First-principles data

H|Ge1Si1|H at +0.3% strain with 6×10¹² holes per cm² | DFT (r2SCAN) | Stark shift of the gap: 21 meV
CN/Si$_{3}$/Br under 2% tensile strain with an electron density of 2.5×10¹³ cm⁻² | DFT (r2SCAN) | Stark shift of the gap: -55 meV